Formula  Symmetry  Theory  Formation enthalpy [eV atom⁻¹]
B₆C₃Ce₂Sc  P6/mmm  r2SCAN  -0.66